DFT results

A nanosheet of Bi3Sb3Se4Te5 (Cm) (2 layers) was studied in rVV10 (remark: doubtful), where its E_vac − E_VBM equals 5.01 eV.
Within PW91, the (11-20) surface of GaAlO3 (R3c) (9.8 Å film) is found to have an E_vac − E_VBM of 7.13 eV.
Within GGA-PBE, a (10-10) slab of 4H-SiC (5.3 Å film, hydrogen-capped) is found to have an E_vac − E_VBM of 5.11 eV.
Within HSE, a (001)-oriented film of TiO2 (about 9 Å thick, with S for the outermost O) is found to have an E_vac − E_VBM of 7.88 eV.
The (110) surface of AlSb (F-43m) (8.8 Å film) was studied in HSE06@PBE, where its E_vac − E_VBM equals 5.17 eV. In experiments on it, the ionisation energy is 5.15 eV (single crystal, (110) face, photoelectric threshold).
Within HSE06@PBE, a (11-20) slab of WLa2O6 (R-3) (6.4 Å film) is found to have an E_vac − E_VBM of 6.95 eV.
Within GGA-PBEsol, a (0001) slab of beta-Si3N4 (7.3 Å film) is found to have an E_vac − E_VBM of 5.83 eV.
Within HSEsol, a sheet of SnBiSbTe4 (R3m) (2 layers) (remark: doubtful) is found to have an E_vac − E_VBM of 5.14 eV.
A nanosheet of BiSb3Te6 (Cm) (1 layer) was studied in DFT-LDA, where its E_vac − E_VBM equals 5.28 eV.
The (100) surface of Sr2ZrTiO6 (I4/m) (5.7 Å film) was studied in vdW-DF-C09, where its E_vac − E_VBM equals 5.23 eV.
Within DFT-LDA, a (110) slab of SC16 GaAs (Pa-3) (9.7 Å film) is found to have an E_vac − E_VBM of 4.89 eV. In the lab, GaAs (F-43m) shows an ionisation energy of 5.47 eV (single crystal, (110) face, cleaved surface, photoelectric yield spectra).
Within DFT-LDA, a (010) slab of SnTiPb2O6 (Amm2) (12.0 Å film) is found to have an E_vac − E_VBM of 5.68 eV.
A (110) slab of double perovskite TaYBa2O6 (Fm-3m) (9.0 Å film) was studied in HSE06@PBE, where its E_vac − E_VBM equals 6.51 eV.
Within GGA-PBEsol, a (010) slab of SnSi5 (Imm2) (11.9 Å film, hydrogen-capped) is found to have an E_vac − E_VBM of 4.28 eV.
Within PBE+rVV10L, a nanosheet of MoW2Te3Se3 (remark: doubtful) is found to have an E_vac − E_VBM of 5.05 eV.
A (101) slab of PaBr4 (I41/amd) (5.9 Å film) was studied in HSEsol, where its E_vac − E_VBM equals 6.64 eV.